Computed values

## In8As7Sb in P-4m2
SevenNet-0 (machine-learned potential) results
arithmetic mean of the Voigt and Reuss shear moduli: 14.79 GPa
Hill-averaged Young's modulus: 39.48 GPa
elastic stiffness coefficient c11: 60.80 GPa
elastic stiffness coefficient c12: 27.44 GPa
elastic stiffness coefficient c13: 31.23 GPa
elastic stiffness coefficient c33: 56.01 GPa

## V5Pb in Cmmm
PET-MAD-S 1.6 (machine-learned potential) results
arithmetic mean of the Voigt and Reuss shear moduli: 63.74 GPa
Hill-averaged Young's modulus: 168.6 GPa
νH: 0.323
aggregate compressional wave velocity VP: 5.338 km/s
polycrystalline transverse sound velocity: 2.729 km/s
Debye temperature ΘD from the average sound velocity: 369.6 K

## Mg₂Ir₄InGe₃ in P4̄m2
PET-OMat-S (machine-learned potential) results
arithmetic mean of the Voigt and Reuss shear moduli: 20.62 GPa
Hill-averaged Young's modulus: 58.84 GPa
elastic stiffness coefficient c11: 136.9 GPa
elastic stiffness coefficient c12: 127.2 GPa
elastic stiffness coefficient c13: 117.3 GPa
elastic stiffness coefficient c33: 230.9 GPa

## Pd₅Ag₂Te in I4mm
PET-OMat-S (machine-learned potential) results
arithmetic mean of the Voigt and Reuss shear moduli: 16.72 GPa
Hill-averaged Young's modulus: 47.87 GPa
elastic stiffness coefficient c11: 116.8 GPa
elastic stiffness coefficient c12: 115.6 GPa
elastic stiffness coefficient c13: 109.9 GPa
elastic stiffness coefficient c33: 162.4 GPa

## CaPdSn₄ in Cmcm
PET-OMat-S (machine-learned potential) results
arithmetic mean of the Voigt and Reuss shear moduli: 6.09 GPa
Hill-averaged Young's modulus: 17.60 GPa
νH: 0.445
aggregate compressional wave velocity VP: 3.022 km/s
polycrystalline transverse sound velocity: 0.953 km/s
Debye temperature ΘD from the average sound velocity: 109.6 K

## gamma-CuBr in F-43m
PBEsol results
arithmetic mean of the Voigt and Reuss shear moduli: 12.05 GPa
Hill-averaged Young's modulus: 33.66 GPa
elastic stiffness coefficient c11: 63.13 GPa
elastic stiffness coefficient c12: 49.87 GPa
elastic stiffness coefficient c44: 17.96 GPa
lab value: C11 43.5 GPa, C12 34.9 GPa, C44 14.7 GPa

## silver aluminum ditelluride in I4̄2d
PBEsol results
arithmetic mean of the Voigt and Reuss shear moduli: 17.58 GPa
Hill-averaged Young's modulus: 47.21 GPa
elastic stiffness coefficient c11: 66.19 GPa
elastic stiffness coefficient c12: 42.24 GPa
elastic stiffness coefficient c13: 42.94 GPa

## Fe₄CoTl₅ in P4/mmm
SevenNet-l3i5 (machine-learned potential) results
arithmetic mean of the Voigt and Reuss shear moduli: 16.63 GPa
Hill-averaged Young's modulus: 47.68 GPa
elastic stiffness coefficient c11: 124.1 GPa
elastic stiffness coefficient c12: 115.2 GPa
elastic stiffness coefficient c13: 118.9 GPa
elastic stiffness coefficient c33: 130.7 GPa

## ScInSe2 in P-3m1
r2SCAN results
arithmetic mean of the Voigt and Reuss shear moduli: 21.32 GPa
Hill-averaged Young's modulus: 55.07 GPa
elastic stiffness coefficient c11: 78.57 GPa
elastic stiffness coefficient c12: 25.23 GPa
elastic stiffness coefficient c13: 25.04 GPa
elastic stiffness coefficient c33: 88.83 GPa

## Rb₅RhTeO₂ in P4/mmm
SevenNet-l3i5+D3(BJ) (machine-learned potential) results
arithmetic mean of the Voigt and Reuss shear moduli: 8.63 GPa
Hill-averaged Young's modulus: 22.45 GPa
elastic stiffness coefficient c11: 35.64 GPa
elastic stiffness coefficient c12: 5.50 GPa
elastic stiffness coefficient c13: 10.00 GPa
elastic stiffness coefficient c33: 51.06 GPa

## MoZn₄Cd₂ in I4/mmm
HSE06 results
arithmetic mean of the Voigt and Reuss shear moduli: 48.74 GPa
Hill-averaged Young's modulus: 123.9 GPa
elastic stiffness coefficient c11: 171.6 GPa
elastic stiffness coefficient c12: 34.47 GPa
elastic stiffness coefficient c13: 67.87 GPa
elastic stiffness coefficient c33: 129.7 GPa

## SrAgSn in P6̄m2
MACE-MPA-0 (machine-learned potential) results
arithmetic mean of the Voigt and Reuss shear moduli: 24.86 GPa
Hill-averaged Young's modulus: 60.98 GPa
elastic stiffness coefficient c11: 87.08 GPa
elastic stiffness coefficient c12: 30.63 GPa
elastic stiffness coefficient c13: 19.43 GPa
elastic stiffness coefficient c33: 44.20 GPa

## CaB₂O₃F₂ in P31m
HSE06 results
remark: doubtful: two programs disagree under PBEsol
arithmetic mean of the Voigt and Reuss shear moduli: 28.25 GPa
Hill-averaged Young's modulus: 75.48 GPa
νH: 0.336

## BaSrCaPbSe₄ in P1̄, P-1 order
PET-MAD-S 1.6+D3(BJ) (machine-learned potential) results
arithmetic mean of the Voigt and Reuss shear moduli: 29.59 GPa
Hill-averaged Young's modulus: 73.52 GPa
maximum phonon frequency at Γ (simulation cell): 206.9 1/cm
total energy with respect to the P2/m-ordered phase: -13.99 meV atom⁻¹
νH: 0.242
aggregate compressional wave velocity VP: 4.001 km/s

## Ti₄NbCu₃ in P4/mmm
MACE-MPA-0 (machine-learned potential) results
remark: doubtful: it relaxed to a cell whose proportions differ from the given one's by over 8%
arithmetic mean of the Voigt and Reuss shear moduli: 23.42 GPa
Hill-averaged Young's modulus: 65.61 GPa
elastic stiffness coefficient c11: 127.8 GPa
elastic stiffness coefficient c12: 122.3 GPa
elastic stiffness coefficient c13: 98.82 GPa
elastic stiffness coefficient c33: 112.8 GPa

## Na2LiMnH6 in P-3m1
PET-OMat-S (machine-learned potential) results
arithmetic mean of the Voigt and Reuss shear moduli: 10.24 GPa
Hill-averaged Young's modulus: 26.49 GPa
elastic stiffness coefficient c11: 42.30 GPa
elastic stiffness coefficient c12: 11.55 GPa
elastic stiffness coefficient c13: 3.04 GPa
elastic stiffness coefficient c33: 75.99 GPa